Within HSE12, BaLaTe₂ (barium lanthanum telluride) (#123) is found to have a D(E) averaged from about 0.4 eV below to about 0.4 eV above EF of 0.354 states/eV per atom. A Sc substitutional on Hf in HfCoGe₂ (hafnium cobalt germanide) (#129) (substitution level 1/8) was studied in DFT-PBEsol, where its D(E) averaged from about 0.4 eV below to about 0.4 eV above EF equals 0.537 states/eV per atom. Within r²SCAN+rVV10, a neutral H interstitial in VF3 (Pm-3m) (32-atom cell) is found to have a D(E) averaged from about 0.4 eV below to about 0.4 eV above EF of 0.585 states/eV per atom, a spin polarization near EF of 100 %, a total spin magnetic moment of the cell of 15 μB and a largest on-site spin moment of 1.654 μB. Within HSEsol, neutral Mn on the Au site (site 2 of 3) in MnAu₇ intermetallic (#139) (simulation box of 32 atoms) is found to have a D(E) averaged from about 0.4 eV below to about 0.4 eV above EF of 0.256 states/eV per atom, a spin polarization near EF of 2.34 %, a total spin magnetic moment of the cell of 4.436 μB and a largest on-site spin moment of 4.619 μB.